Simulation summary

Crystal & Space group & System & Method & Remark & Defect formation enthalpy ΔH$_{f}$ [eV] \\
\hline
MgNiIn5 & P4/mmm & neutral In vacancy (11-fold site), 28-atom cell, from the pure elements & LDA & doubtful: it includes the strain energy of another functional's geometry & 0.61 \\
AsCa$_{2}$Rh$_{3}$ & No. 166 & neutral calcium vacancy defect (Vac$_{\mathrm{Ca}}$), supercell size: 24 atoms, reference: pure elements & SOGGA & doubtful: it includes the strain energy of another functional's geometry & 2.73 \\
AlIrSc$_{2}$ & No. 225 & neutral iridium vacancy defect (Vac$_{\mathrm{Ir}}$), supercell size: 32 atoms, reference: pure elements & MACE-MPA-0 (machine-learned potential) & - & 2.69 \\
Al$_{3}$As$_{5}$Ga$_{4}$P$_{2}$ & No. 8 & neutral arsenic-on-gallium antisite (As$_{\mathrm{Ga}}$) (site 4 of 4), supercell size: 42 atoms, reference: pure elements & r²SCAN+D3(BJ)-ATM & - & 2.52 \\
Al$_{2}$KNaSi$_{2}$ & No. 99 & neutral sodium vacancy defect (Vac$_{\mathrm{Na}}$), supercell size: 48 atoms, reference: pure elements & PET-OMat-S+D3(BJ) (machine-learned potential) & - & 0.99 \\
In6GaBi & P4/mmm & neutral Ga interstitial, 32-atom cell, from the pure elements & LDA & doubtful: it includes the strain energy of another functional's geometry & 0.06 \\
Br$_{6}$K$_{2}$V & No. 225 & neutral vanadium vacancy defect (Va$_{\mathrm{V}}$), supercell size: 36 atoms, reference: pure elements & mBEEF & doubtful: it includes the strain energy of another functional's geometry & 7.01 \\
GaN$_{3}$Zr$_{4}$ & No. 194 & neutral gallium vacancy defect (Vac$_{\mathrm{Ga}}$), supercell size: 48 atoms, reference: pure elements & r2SCAN & - & 3.06 \\
InGaAlP3 & Cc & neutral P-on-Al antisite, 36-atom cell, from the pure elements & PBEsol+D3 & doubtful: it includes the strain energy of another functional's geometry & 2.87 \\
Bi$_{2}$In$_{6}$Ni & No. 157 & neutral interstitial bismuth (Bi$_{\mathrm{i}}$), supercell size: 27 atoms, reference: pure elements & BEEF-vdW & doubtful: it includes the strain energy of another functional's geometry & 1.42 \\
Ti6C2NO3 & C2/m & neutral O vacancy (site 2 of 2), 36-atom cell, from the pure elements & PBEsol & - & 4.75 \\
Ca2AlO4 & I4/mmm & neutral Al vacancy, 35-atom cell, from the pure elements & MACE-MPA-0 (machine-learned potential) & - & 11.21 \\
BaBiO$_{6}$Pt & No. 149 & neutral oxygen vacancy defect (Vac$_{\mathrm{O}}$), supercell size: 27 atoms, reference: pure elements & OFR2 & doubtful: it includes the strain energy of another functional's geometry & 1.18 \\
quadruple perovskite Cu$_{3}$Fe$_{4}$O$_{12}$Y & No. 204 & neutral copper vacancy defect (Vac$_{\mathrm{Cu}}$), supercell size: 40 atoms, reference: pure elements & PBEsol & doubtful & 1.35 \\
Sc4BiSb2 & I-42d & neutral H interstitial, 28-atom cell, from the pure elements & HSE06 & doubtful: it includes the strain energy of another functional's geometry & -0.31 \\
AlAuCa & No. 157 & neutral calcium vacancy defect (Vac$_{\mathrm{Ca}}$), supercell size: 27 atoms, reference: pure elements & r2SCAN & - & 2.41 \\